DFT results

Formula  Symmetry  System  Functional  Result
ordered Si0.375Ge0.625  Pmm2, no. 25  -  Tersoff (force field)  lowest ω_opt(Γ) (< 0 if imaginary) 116.4 1/cm
ZrAl2SrO6  Imm2, no. 44  -  MACE-MPA-0 (machine-learned potential)  lowest ω_opt(Γ) (< 0 if imaginary) -187.8 1/cm
BiAlO3  R-3, no. 148  biaxially strained by -1.2% in the (0001) plane  PBE+D3(BJ)  lowest ω_opt(Γ) (< 0 if imaginary) 107.0 1/cm
Al2InN3  Cmc2_1, no. 36  -  PBE  lowest ω_opt(Γ) (< 0 if imaginary) 125.9 1/cm; orientationally averaged electronic relative permittivity εr,∞ 5.542; orientationally averaged refractive index in the long-wavelength limit 2.354
CoNiB2  I-4m2, no. 119  -  PET-OMat-S (machine-learned potential)  lowest ω_opt(Γ) (< 0 if imaginary) 154.5 1/cm
half-Heusler HfNiSn  F-43m  -  r2SCAN  lowest ω_opt(Γ) (< 0 if imaginary) 172.2 1/cm
CaCuP  P63/mmc  -1.5% uniaxial strain along [0001]  PBEsol  lowest ω_opt(Γ) (< 0 if imaginary) 106.5 1/cm
PaYO4  I4_1/amd, no. 141  biaxially strained by +1.5% in the (001) plane  r2SCAN  lowest ω_opt(Γ) (< 0 if imaginary) 131.4 1/cm; orientationally averaged electronic relative permittivity εr,∞ 5.017; orientationally averaged refractive index in the long-wavelength limit 2.240; extraordinary minus ordinary refractive index 0.028